{"compound": "the gas-phase reaction Rh(OAc)3 + H2 → RhH(OAc)2 + AcOH", "method": "PBE0-D3(BJ)", "remark": "not checked against measurements", "ΔH_rxn at 298 K [kJ/mol]": 11.2, "molar reaction entropy Δ_rS_m at 298 K and 1 bar [J/(mol K)]": 59}